With rev-vdW-DF2, we obtain for Ta(C2H4)Br4 adsorbed on Al-terminated Al3Ta(110) a shortest bond from adsorbate Ta to surface Al of 2.92 Å, a shortest bond from adsorbate Ta to surface Ta of 3.09 Å, a shortest bond from adsorbate Br to surface Al of 2.41 Å, a shortest bond from adsorbate C to surface Al of 2.24 Å, a longest Ta-Br bond length within the adsorbate of 2.88 Å and a longest Ta-C bond length within the adsorbate of 2.28 Å.